Computed values

When ZnAu2SiS2Te2 (C2, No. 5) is calculated with r²SCAN (remark: doubtful: two programs disagree under PBEsol), the unit-cell parameter c is 5.198 Å.
We ran PET-MAD-S 1.6+D3(BJ) (machine-learned potential) on La2S2HF (Ama2, No. 40) and found that its transverse acoustic velocity vT in polycrystalline form is 2.862 km/s and its ΘD (elastic) is 358.0 K.
When Ta5Sb (P2/m, No. 10) is calculated with r²SCAN, the electronic density of states near the Fermi level (within about 0.2 eV) is 0.617 states/eV per atom.
When Ni2CoGe4 (R-3m, No. 166) (at the lattice parameters of PdNi2Ge4) is calculated with r²SCAN, the mean nearest-neighbour (NN) spacing is 2.430 Å and the ⟨d⟩ from the Co site to its 8 NNs is 2.465 Å.